MoTa₂O₈ [Cmm2], +2.25% shear strain between [010] and [001]
functional: DFT (r2SCAN)
shear stress: 1.133 GPa